{"compound": "(010) SrCa3Sn2 surface", "space_group": "Pmc2_1", "system": "outermost layer Ca, subsurface Sn", "method": "r2SCAN meta-GGA", "isotropic part of the surface stress tensor (positive for tension) [N/m]": -0.3}
{"compound": "Sc3MgO", "space_group": "Pm-3m", "system": "(111) surface, ending in half a plane of O over Sc3Mg", "method": "r2SCAN meta-GGA", "isotropic part of the surface stress tensor (positive for tension) [N/m]": -0.1}
{"compound": "(001) brookite TiO2 surface", "space_group": "Pbca", "system": "outermost layer O, subsurface O and Ti", "method": "r2SCAN meta-GGA", "isotropic part of the surface stress tensor (positive for tension) [N/m]": -0.8}
{"compound": "(10-10) GaVO3 surface", "space_group": "P6_3/mmc", "system": "outermost layer GaO2, subsurface V2O2", "method": "r2SCAN+U", "isotropic part of the surface stress tensor (positive for tension) [N/m]": 4.2}
{"compound": "(110) NaCl-type InTe surface", "system": "outermost layer InTe, subsurface InTe", "method": "r2SCAN+rVV10", "isotropic part of the surface stress tensor (positive for tension) [N/m]": 0.8}
{"compound": "(01-12) AuCrS2 surface", "space_group": "R-3m", "system": "outermost layer S, subsurface AuCr", "method": "r2SCAN meta-GGA", "isotropic part of the surface stress tensor (positive for tension) [N/m]": 0.3}
{"compound": "(110) wurtzite-stannite Cu2CdSiSe4 surface", "system": "outermost layer CdSe, subsurface CuSe", "method": "r2SCAN meta-GGA", "isotropic part of the surface stress tensor (positive for tension) [N/m]": -0.3}
{"compound": "(100) Y5Ir2 surface", "space_group": "C2/c", "system": "outermost layer Y, subsurface Ir", "method": "r2SCAN meta-GGA", "isotropic part of the surface stress tensor (positive for tension) [N/m]": 0.9}
{"compound": "(001) Hf3Ge surface", "space_group": "P4_2/n", "system": "outermost layer Hf (out of HfGe), subsurface Ge (out of HfGe), Hf, 2 Hf, Hf, HfGe and HfGe", "method": "r2SCAN meta-GGA", "isotropic part of the surface stress tensor (positive for tension) [N/m]": 1.3}
{"compound": "(111) rock-salt PbSe surface", "system": "outermost layer a half-occupied layer of Pb, subsurface Se", "method": "r2SCAN+rVV10", "isotropic part of the surface stress tensor (positive for tension) [N/m]": 0.3}
{"compound": "(10-14) Zr5C4 surface", "space_group": "R-3m", "system": "outermost layer Zr (out of ZrC), subsurface C (out of ZrC), Zr (out of ZrC), C (out of ZrC) and Zr", "method": "r2SCAN meta-GGA", "isotropic part of the surface stress tensor (positive for tension) [N/m]": -1.9}
{"compound": "(112) BaAg2Ge2 surface", "space_group": "I4/mmm", "system": "outermost layer Ge, subsurface BaAg2", "method": "r2SCAN meta-GGA", "isotropic part of the surface stress tensor (positive for tension) [N/m]": 0.2}
{"compound": "(211) Y12Ni6Pb surface", "space_group": "Im-3", "system": "outermost layer Y, subsurface a half-occupied layer of Y and Ni", "method": "r2SCAN meta-GGA", "isotropic part of the surface stress tensor (positive for tension) [N/m]": 0.8}
{"compound": "ErNi4Au", "space_group": "F-43m", "system": "(100) surface, ending in half a plane of Au over 2 Ni", "method": "r2SCAN meta-GGA", "isotropic part of the surface stress tensor (positive for tension) [N/m]": 1.3}
{"compound": "Ni4B3", "space_group": "C2/c", "system": "(110) surface, ending in B over B and 2 Ni", "method": "r2SCAN meta-GGA", "isotropic part of the surface stress tensor (positive for tension) [N/m]": 4.2}
{"compound": "(021) SmBr3 surface", "space_group": "Cmcm", "system": "outermost layer Br, subsurface Sm", "method": "r2SCAN+rVV10", "remark": "4f levels left out", "isotropic part of the surface stress tensor (positive for tension) [N/m]": 0.4}
{"compound": "(110) Hg2CdS3 surface", "space_group": "Cmc2_1", "system": "outermost layer HgCdS2, subsurface Hg2S2", "method": "r2SCAN+rVV10", "isotropic part of the surface stress tensor (positive for tension) [N/m]": 0.2}
{"compound": "(101) Ho2Au2Sn surface", "space_group": "P4_2/mnm", "system": "outermost layer Au, subsurface Ho", "method": "r2SCAN meta-GGA", "isotropic part of the surface stress tensor (positive for tension) [N/m]": 0.8}
{"compound": "(11-2) La3Y2ScTe6 surface", "space_group": "C2/m", "system": "outermost layer La3Y2ScTe6, subsurface La3Y2ScTe6", "method": "r2SCAN+rVV10", "isotropic part of the surface stress tensor (positive for tension) [N/m]": 2.2}
{"compound": "La2RhAl3", "space_group": "P63/mmc", "system": "(0001) surface, ending in half a plane of Rh over La", "method": "r2SCAN meta-GGA", "isotropic part of the surface stress tensor (positive for tension) [N/m]": 2.7}
{"compound": "(101) Sr2IrN2 surface", "space_group": "I4/mmm", "system": "outermost layer Sr, subsurface N", "method": "r2SCAN meta-GGA", "isotropic part of the surface stress tensor (positive for tension) [N/m]": 0.4}
{"compound": "(010) Ca3Ru2O7 surface", "space_group": "P2/c", "system": "outermost layer 2 O, subsurface 2 O and 2 Ca", "method": "r2SCAN meta-GGA", "isotropic part of the surface stress tensor (positive for tension) [N/m]": -0.5}
{"compound": "(100) KV4O8 surface", "space_group": "I4/m", "system": "outermost layer a half-occupied layer of K, subsurface O", "method": "r2SCAN meta-GGA", "isotropic part of the surface stress tensor (positive for tension) [N/m]": 1.2}
{"compound": "(11-20) Sc4Ni2IrCu surface", "space_group": "R-3m", "system": "outermost layer Sc4Ni2IrCu, subsurface Sc4Ni2IrCu", "method": "r2SCAN meta-GGA", "isotropic part of the surface stress tensor (positive for tension) [N/m]": 1.7}